monoclinic HfO2 [P2_1/c], vacancy–Ca complex (V_O–Ca_Hf), charge +1, spin 1/2, on the O site with 3 Hf at a mean 2.08 Å, about C1 symmetry, nucleus: O with 2 Hf at 1.98 to 2.06 Å and 1 Ca at 2.25 Å, 2.81 Å from the atom with the most spin by HSE06 (remark: this charge is never the stable one) → principal ¹⁷O hyperfine value (smallest in size) -0.03 MHz, principal ¹⁷O hyperfine value (middle in size) -0.31 MHz, principal ¹⁷O hyperfine value (largest in size) -18.3 MHz, core-polarization part of the isotropic ¹⁷O hyperfine coupling 4.93 MHz
monoclinic ZrO2 [P21/c], W on Zr's site, charge +1, spin 1/2, about C1 symmetry, nucleus: Zr with 7 O at 2.05 to 2.27 Å, 3.44 Å from the atom with the most spin by r2SCAN on HSE06 geometries → net spin on the atom (in its Voronoi cell) 0.009 electrons
amorphous In-Ga-Zn oxide (In:Ga:Zn = 5:1:6), Zn atom (neighbours O at 1.94, 2.00 and 2.01 Å; H at 1.73 Å; nearest metal Zn at 2.99 Å; 1.73 Å from the defect) at an O vacancy holding two H (charge 0; as two H on metals; the missing O was bonded to 4 Zn; nearest metals Zn at 1.9 Å, Zn at 1.9 Å, Zn at 1.9 Å, Zn at 2.2 Å and Ga at 3.5 Å) by LAK on r2SCAN geometries (remark: such values missed their lab check; a learned potential made the glass) → quadrupole coupling C_Q of ⁶⁷Zn -13.2 MHz, field-gradient asymmetry η 0.37
reaction Al(acac)I* → Al(acac)* + I* on Al/Cu-terminated η2-CuAl(001) (axes b < c < a), acac: acetylacetonate by harmonic transition-state theory on r2SCAN+rVV10//rev-vdW-DF2 (remark: the same calculation in rev-vdW-DF2 missed its lab check on barriers) → log10 of the forward rate constant in s⁻¹ (200 °C) 6.4, log10 of the forward rate constant in s⁻¹ (300 °C) 7.4, log10 of the forward rate constant in s⁻¹ (400 °C) 8.2, log10 of the backward rate constant in s⁻¹ (300 °C, per site at unit coverages) 12.1
amorphous indium gallium oxide with an atomic In:Ga ratio of 1:5, Ga atom (bonded to 4 O; 2.32 Å from the defect) at interstitial H (charge +1; as a hydroxyl; nearest metals Ga at 2.3 Å, Ga at 2.5 Å, In at 2.8 Å, Ga at 2.8 Å and In at 3.3 Å) by r²SCAN (remark: not checked against measurements; a learned potential made the glass; includes a lasting rearrangement of the glass; without the cell's charged background, about 0.2 eV higher per unit of positive charge; with the core hole its sign may differ) → initial-state Ga 1s binding-energy shift (relative to its element's mean in the defect-free film) 0.26 eV, initial-state Ga 1s binding-energy shift (relative to the same atom without the defect) -0.01 eV
non-crystalline In–Ga–Zn oxide with [In]:[Ga]:[Zn] = 2:1:3, O atom (bonded to 3 In and 1 Zn; 3.41 Å from the defect) at an O vacancy holding one H (charge +1; as H on metal; the missing O was bonded to 2 In and 2 Zn; nearest metals Zn at 2.0 Å, In at 2.3 Å, In at 2.3 Å, Zn at 3.0 Å and Zn at 3.1 Å) by LAK on r2SCAN geometries (remark: such values missed their lab check; a learned potential made the glass) → quadrupole coupling C_Q of ¹⁷O 2.04 MHz
β-Si3N4(0001) (NH2: 6.0 nm⁻², NH: 6.0 nm⁻²), band of the umbrella of CH3 bonded to C (mixed with the wag of CH2 bonded to C and N; one mode per cell) at the reacting site after the step N-Hf(NH2)(NEtMe)2* + NH3 → N-Hf(NH2)2(NEtMe)* + HNEtMe (earlier: Hf(NEtMe)4 binds at N-H and loses NEtMe as HNEtMe, then NH3 replaces the grafted group's NEtMe with NH2, releasing HNEtMe), lateral cell size 1.5 nm² by PBEsol (remark: not checked against measurements; the product may have lower forms; rough, from few k-points) → infrared intensity (per cell, summed over both in-plane directions) 0.2 km/mol
Zn_6 supported on Si(100)(2×1)-H, two H per dimer (one on each dimer atom), lowest-lying isomer found, unreacted with the support by HSE06+D3(BJ)//r2SCAN+rVV10 (remark: the same calculation in r2SCAN+rVV10 missed its lab check; a larger cell may hold a lower, longer shape; rests on an intact structure that is metastable against reacting with the surface) → binding energy per atom against isolated adatoms (positive if bound) 0.05 eV, binding energy per atom against free atoms (positive if bound) 0.49 eV, energy to split into adsorbed clusters of 4 and 2 atoms 0.30 eV
WSe2 (monolayer), one impact of a neutral 15 eV Ar atom, incident normally, aim point 0.1 Å from the uppermost atom, Se, path passing top-level Se at 0.10 Å and W 1.7 Å below the top at 1.81 Å, slab at 0 K, depth is distance below the host's highest atom, negative above it by r2SCAN molecular dynamics (remark: one trajectory, not a mean) → distance from the projectile to its nearest atom (at 1.3 fs) 3.89 Å, distance from the projectile to its nearest atom (at 8.9 fs) 3.24 Å, distance from the projectile to its nearest atom (at 16.6 fs) 2.60 Å, distance from the projectile to its nearest atom (at 25 fs) 1.99 Å, distance from the projectile to its nearest atom (at 31.4 fs) 1.75 Å, distance from the projectile to its nearest atom (at 49.9 fs) 2.65 Å
Rh(acac)3 on RhAl(110) with a mixed Al/Rh termination, acac: acetylacetonate by optB88-vdW//rev-vdW-DF2 (remark: the same calculation in rev-vdW-DF2 missed its lab check on binding energies) → harmonic free energy of adsorption at 10 Pa (200 °C) 0.16 eV, harmonic free energy of adsorption at 10 Pa (300 °C) 0.54 eV, harmonic free energy of adsorption at 10 Pa (400 °C) 0.92 eV
w-AlN, Hf–Hf complex (Hf_Al–Hf_Al), most stable geometry for each charge state by HSE06 (remark: the spin is unsure; not checked against measurements) → transition level above valence band (0/-1) 5.00 eV, pressure coefficient of the transition level's height above the valence band (0/-1) 14 meV/GPa, pressure coefficient of the transition level's depth below the conduction band (0/-1) 29 meV/GPa
LiF (100) surface, ligand transfer F* + BCl3 → Cl* + BFCl2, which hands Cl to a top Li atom (originally bonded to 5 F), lateral cell area of 1.18 nm² by rev-vdW-DF2//r2SCAN+rVV10 (remark: not checked against measurements) → energy of the most strongly bound state found (relative to the separated reactants) -0.83 eV, reaction energy (from the most strongly bound state found to the separated products) 0.65 eV
non-crystalline In–Ga–Zn oxide with [In]:[Ga]:[Zn] = 1:1:2, O atom (bonded to 1 Ga and 2 Zn; 3.18 Å from the defect) at an O vacancy (charge 0; the missing O was bonded to 2 Ga and 1 Zn; nearest metals Zn at 1.5 Å, Ga at 1.8 Å, Ga at 2.1 Å, Zn at 3.1 Å and Zn at 3.3 Å) by r²SCAN (remark: such values missed their lab check; a learned potential made the glass; includes a lasting rearrangement of the glass) → quadrupole coupling C_Q of ¹⁷O 4.70 MHz, field-gradient asymmetry η 0.38
α-cristobalite SiO2(101) with 4.9 single silanols per nm², band of the bend of OH bonded to Si (the highest in wavenumber of 3 such; one mode per cell) at the reacting site before the step Sn-O-H* + HfCl4 → Sn-O-HfCl3* + HCl (earlier: SnCl4 binds at O-H and loses Cl as HCl, then H2O replaces the grafted group's Cl with OH, releasing HCl (three times)), 1.6 nm² cell by r2SCAN+rVV10 (remark: not checked against measurements) → infrared intensity (per cell, field normal to the surface) 23 km/mol
reaction Ir(acac)(CO)* → Ir(CO)* + acac* on Si-terminated IrSi(011) (axes b < a < c), acac: acetylacetonate by r2SCAN+rVV10//rev-vdW-DF2 (remark: the same calculation in rev-vdW-DF2 missed its lab check; DFT didn't follow the whole path) → activation barrier from the adsorbed reactant 0.50 eV
clean Ge(001)-2×1, band of the antisymmetric Ge-H stretch of GeH3 bonded to Ge (2 modes per cell) at the reacting site after the step GeH4(g) → GeH3* + H* (at the two atoms of one dimer (bare Ge and bare Ge)), 2.6 nm² cell by PBEsol (remark: not checked against measurements; the product may have lower forms) → infrared intensity (per cell, field normal to the surface) 11 km/mol
sphalerite ZnTe, Sb on the Te site, charge -1, defect conc. 1E20 cm-3, w/o free-carrier scattering by PBEsol (partly with r2SCAN force constants) + T-matrix and Boltzmann transport (remark: the same calculation in r2SCAN missed its lab check on dopants that give free carriers; the defect's scattering is probably a little low; the change in the bonds probably reaches beyond the atoms calculated) → reduction of the lattice thermal conductivity at 300 K 5.8 %, added thermal resistivity at 300 K 2.8 m K/kW
VSi2 [P6_222], C40 phase, under uniaxial tensile stress along [0001] by r²SCAN (remark: run without spin, though a magnetic state lies lower at the highest stress) → distance between the Si-Si neighbours that the load stretches most (at 0% tensile strain) 2.464 Å, distance between the Si-Si neighbours that the load stretches most (at 1% tensile strain) 2.481 Å, distance between the Si-Si neighbours that the load stretches most (at 2.5% tensile strain) 2.507 Å, distance between the Si-Si neighbours that the load stretches most (at 5% tensile strain) 2.552 Å, distance between the Si-Si neighbours that the load stretches most (at 7.5% tensile strain) 2.596 Å, distance between the Si-Si neighbours that the load stretches most (at 10% tensile strain) 2.641 Å
zinc-blende GaSb, Y on the Ga site, neutral, off-site Y, vacancy–interstitial-like, defect concentration 1×10²⁰ cm⁻³, 300 K, RTA by PBEsol (partly with r2SCAN force constants) + T-matrix and Boltzmann transport (remark: the same calculation in r2SCAN missed its lab check; from a small supercell, whose images affect the defect strongly; the host's gap nearly or wholly closes in this functional) → phonon frequency (below which 50% of the heat is carried) 0.65 THz, phonon mean free path (below which 50% of the heat is carried) 550 nm
non-crystalline In–Ga–Zn oxide with [In]:[Ga]:[Zn] = 10:1:1, O atom (neighbours In at 2.07 Å (which has 4 O), In at 2.14 Å (5 O), In at 2.17 Å (5 O); 2.42 Å from the defect) at an O vacancy (charge 0; the missing O was bonded to 4 In; nearest metals In at 1.8 Å, In at 2.0 Å, In at 2.4 Å, In at 2.7 Å and In at 3.9 Å) by LAK with a full core hole on r2SCAN geometries (remark: such values missed their lab check; a learned potential made the glass) → shift of the onset of the O K-edge absorption (relative to the same atom without the defect) -0.40 eV, shift of the centroid of the O K-edge absorption (relative to the same atom without the defect) -0.24 eV
an N dangling bond (backed by three Ga) with added F near the interface of Si3N4 on the polar faces of GaN, 1.1 Å into the GaN from interface 2, the N face, (000-1), of GaN against Si3N4 by HSE06 (remark: one site in one model) → net spin moment (charge state 0) 0.00 μB, length of the F atom's shortest bond, to N (charge state 0) 1.429 Å, intrinsic atomic orbital (IAO) charge of the F atom (charge state 0) -0.21 e
wurtzite AlN with Mg on 12.5% of the cation sites and Hf on 12.5% of the cation sites, with the dopants confined to every second basal plane, stress-free, Al36Mg6Hf6N48 cell, uniform polarization reversal through the layered hexagonal structure by HSE06 on r2SCAN+rVV10 geometries → calculated band gap (at the transition state) 2.8 eV
HCl-covered GaAs(110) (0.7 HCl/nm², initially bare), reaction HCl(g) → HCl(surface, split or whole), lateral cell area of 1.35 nm² by RPBE//r2SCAN+rVV10 (remark: r2SCAN+rVV10 missed its lab check on metals) → mean reaction energy (from zero up to this coverage) -0.71 eV
Si on Hf's site near the interface of Hf0.5Zr0.5O2/SiO2 on Si(001), 0.8 Å into the amorphous SiO2 from interface 2, the first interface of SiO2 with Hf0.5Zr0.5O2, at a site bonded to 5 O by HSE06 (remark: one site in one model) → net spin moment (charge state -2) 0.00 μB, length of the Si atom's shortest bond, to O (charge state -2) 1.654 Å, intrinsic atomic orbital (IAO) charge of the Si atom (charge state -2) 0.94 e